Computed values

With r2SCAN, we obtain for tetragonal HfFeAs (space group P4/nmm) an average on-site plus induced spin moment μs per Fe of 2.44 μB.
With r2SCAN+U, we obtain for βII-Li2MnSiO4 an average on-site plus induced spin moment μs per Mn of 5 μB.
With r2SCAN, we obtain for monoclinic TmFe2O4 (space group C2/m) an average on-site plus induced spin moment μs per Fe of 4.36 μB.
Calculations on wurtzite MnO (space group P6_3mc) with r2SCAN yield an average on-site plus induced spin moment μs per Mn of 4.81 μB.
Calculations on tetragonal LaFe2Ge2 (space group I4/mmm) with r2SCAN yield an average on-site plus induced spin moment μs per Fe of 2.7 μB.
Calculations on orthorhombic W2FeB2 (space group Immm) with r2SCAN yield an average on-site plus induced spin moment μs per Fe of 1.57 μB.
Calculations on orthorhombic CsEu(BH4)3 (space group P2_12_12) with r2SCAN+U yield an average on-site plus induced spin moment μs per Eu of 7 μB.
Calculations on tetragonal Ba2RhPt4Sb3 (space group P-4m2) with r2SCAN yield an average on-site plus induced spin moment μs per Rh of 1.3 μB.
With r2SCAN+U, we obtain for orthorhombic Bi3MnO6 (space group Cmc2_1) an average on-site plus induced spin moment μs per Mn of 4 μB.
Calculations on monoclinic Mn(SO4)F (space group C2/c) with r2SCAN+U yield an average on-site plus induced spin moment μs per Mn of 4 μB.
Calculations on rhombohedral La2ZnRhO6 (space group R-3) with r2SCAN yield an average on-site plus induced spin moment μs per Rh of 1 μB.
Calculations on orthorhombic MgCrB4 (space group Pbam) with r2SCAN yield an average on-site plus induced spin moment μs per Cr of 1.97 μB.
Calculations on tetragonal Ti2VZnC (space group P4/mmm) with r2SCAN (remark: With all its spins parallel, the crystal lies 5.6 meV per spin above this order in r2SCAN, which is far more than in the model. So its spins don't follow the model, and none of these values can be relied on) yield an average on-site plus induced spin moment μs per V of 1.43 μB.
With r2SCAN+U, we obtain for triclinic BaLaCoNbO6 (space group P1) an average on-site plus induced spin moment μs per Co of 3 μB.
Calculations on trigonal KVAsI6 (space group P312) with r2SCAN+U+rVV10 yield an average on-site plus induced spin moment μs per V of 3 μB.
Calculations on orthorhombic MoCoNi (space group Imm2) with r2SCAN yield an average on-site plus induced spin moment μs per Co of 0.91 μB.
Calculations on cubic HfVF6 (space group Fm-3m) with r2SCAN+U yield an average on-site plus induced spin moment μs per V of 3 μB.
Calculations on monoclinic Sr2CoF6 (space group P2_1/c) with r2SCAN+U yield an average on-site plus induced spin moment μs per Co of 3 μB.
Calculations on monoclinic Na3CrRh2Se6 (space group C2/m) with r2SCAN yield an average on-site plus induced spin moment μs per Cr of 3 μB.
Calculations on triclinic V2Te2O7F2 (space group P-1) with r2SCAN+U+rVV10 yield an average on-site plus induced spin moment μs per V of 1 μB.
Calculations on FeRuO4 (space group P21/c) with r2SCAN yield an average on-site plus induced spin moment μs per Fe of 4.48 μB and an average on-site plus induced spin moment μs per Ru of 2.35 μB.
With r2SCAN, we obtain for hexagonal Ba2Mn2Sb2O (space group P6_3/mmc) an average on-site plus induced spin moment μs per Mn of 4.82 μB.
With r2SCAN, we obtain for monoclinic RbTlAgF6 (space group C2) an average on-site plus induced spin moment μs per Ag of 1 μB.
Calculations on FeSi-type CrSi with r2SCAN yield an average on-site plus induced spin moment μs per Cr of 1.64 μB.